Simulation summary

HSE06 run on LaNb3O6 in P63/mcm finished: calculated energy gap = 2.10 eV
B3LYP run on Ca16HgSn15O48 in R3, #146 finished: calculated energy gap = 2.32 eV
HSE06 run on BiAl(BO3)2 in P-31c finished: calculated energy gap = 5.57 eV
HSE06 run on Ta2VC3 in P-3m1 finished: calculated energy gap = 0.00 eV
r2SCAN+rVV10 run on NaZr4Cu2Si4P2Se2Cl in I4/mmm, #139 finished: calculated energy gap = 0.00 eV
r2SCAN run on Zn6Ga11Al3Ge6N26 in P3, #143 finished: calculated energy gap = 2.00 eV
HSE06 run on Na4GaVN4 in I222, #23 finished: calculated energy gap = 2.94 eV
HSE06 run on WSi2N4 in P63/mmc, #194 finished: calculated energy gap = 2.59 eV
DD-RSH-CAM with spin-orbit coupling run on Ba8O(O2)7 in C2/m finished: calculated energy gap = 5.62 eV
HSE06 run on Ba2BeAlO3N in C2/m, #12 finished: calculated energy gap = 3.48 eV
HSE06 run on Al2SbAs in P-4m2 finished: calculated energy gap = 1.33 eV
r2SCAN+rVV10 run on Zr3Tl2B4 in P-3m1, #164 finished: calculated energy gap = 0.00 eV
HSE06 run on Be4ZrN4 in Cmcm finished: calculated energy gap = 3.76 eV
r2SCAN+U run on ZnMo2O4 in Pbcm, #57 finished: calculated energy gap = 2.49 eV
HSE06 run on Pm4NiO7 in C2/m, #12 (remark: 4f levels left out) finished: calculated energy gap = 2.88 eV
r2SCAN run on CaSn3F12 in C2/m finished: calculated energy gap = 3.71 eV
HSE06 run on Ta2CS2 in P321, #150 finished: calculated energy gap = 0.00 eV
GW (G₀W₀@r2SCAN) run on In(SeO4)(OH) in P-1, #2, start: r²SCAN finished: calculated energy gap = 6.08 eV
HSE06 run on inverse trirutile Cr2WO6 in P42/mnm finished: calculated energy gap = 2.83 eV
r2SCAN run on RbSr4BiCu2O8 in P-1, #2 finished: calculated energy gap = 0.80 eV
HSE06 run on K6MgSi8 in Pa-3, #205 finished: calculated energy gap = 2.57 eV
HSE06 run on Hg2Al2S5 in C2, #5 finished: calculated energy gap = 2.72 eV
r2SCAN run on NbCoAl in P4122, #91 finished: calculated energy gap = 0.00 eV
HSE06 run on CuGaAl2S5 in C2, #5 finished: calculated energy gap = 2.98 eV
r2SCAN run on K15In7Ir8O30 in C2/m, #12 finished: calculated energy gap = 1.87 eV
HSE06 run on Ag4Zn2Br3Cl5 in P-43m finished: calculated energy gap = 3.05 eV
r2SCAN run on Ti6RhIn in Pm-3, #200 finished: calculated energy gap = 0.00 eV
HSE06 run on InGa5Al2N8 in I-4m2, #119 finished: calculated energy gap = 3.02 eV
r2SCAN run on TiAs2O7 in P21/c, #14 finished: calculated energy gap = 3.44 eV
r2SCAN+rVV10 run on Pb2HfO6 in P42/mnm, #136 finished: calculated energy gap = 1.16 eV
r2SCAN run on WMoGa2B2 in Pmmn finished: calculated energy gap = 0.00 eV
GW (G₀W₀@r2SCAN) run on RuC2O2Cl2 in C2/c finished: calculated energy gap = 5.03 eV